Within PET-OMAD-S (machine-learned potential), ordered W0.5Mo0.5N (P-6m2) is found to have a formation energy from the elements of -0.43 eV/atom.
Within PET-MAD-S 1.6+D3(BJ) (machine-learned potential), the (11-20) surface of CdSiN2 (R3m) (4.7 Å film) is found to have a surface energy σ of 1.06 J m⁻².
A neutral vacancy on the copper sublattice (V_Cu) (next to 8 Al) in IrCu5Al6 (Pmmm) (24 atoms per supercell) was studied in DFT-r2SCAN, where its average outward displacement of the defect's nearest neighbors equals -0.081 angstrom and its maximum change in position of a host atom equals 0.084 angstrom.
A neutral Si interstitial in GeSi2 (I-4m2) (30-atom cell) was studied in DFT-PBE, where its computed largest spacing between adjacent energy levels near the Fermi level equals 0.555 eV and its computed energy of the lowest unoccupied state relative to the highest occupied state equals 0.000 eV.
Within PBE+D3, the (010) surface of Si2GeN4 (P21/m) (film thickness 6.0 Å) is found to have an ionization energy of 6.17 eV.
The (100) surface of Ni2Cu5 (C2/m) (8.2 Å film) was studied in DFT-PBE (remark: doubtful: it includes the strain energy of another functional's geometry), where its surface energy σ equals 1.67 J m⁻².
A neutral selenium-on-tellurium antisite (Se_Te) (site 2 of 2) in ordered PbSe0.25Te0.75 (R-3m) (pure-element reservoirs, 32-atom supercell) was studied in PET-OMAD-S (machine-learned potential), where its formation enthalpy equals -0.26 eV.
Within HSE06@PBE, the (11-20) surface of PbCdSeTe (R3m) (film thickness 8.7 Å) is found to have a computed band gap Eg of 2.25 eV.